Calculated properties

Calculations on Ta3NbN4O4 in #8 with SevenNet-0 (machine-learned potential) yield a bulk modulus B of 199 GPa.

With DFT (PBEsol), we obtain for Al4P3N in #215 a bulk modulus B of 104 GPa.

With MACE-MPA-0 (machine-learned potential), we obtain for MoSi3C4 in P3m1 a bulk modulus B of 190 GPa.

With PET-MAD-S 1.6 (machine-learned potential), we obtain for Mg2Cd2ZnHgTe6 in #5 a bulk modulus B of 39 GPa.

Calculations on In2SeS in #187 with PBE+D3(BJ) yield a bulk modulus B of 30 GPa.

With PET-OMat-S (machine-learned potential), we obtain for Sr4Sn2BiSbP4 in #107 a bulk modulus B of 41 GPa.

Calculations on ScTaO4 in I-4m2 with DFT (PBEsol) yield a bulk modulus B of 177 GPa.

With PET-OMat-S (machine-learned potential), we obtain for InGa5P3Sb2As in #6 a bulk modulus B of 57 GPa.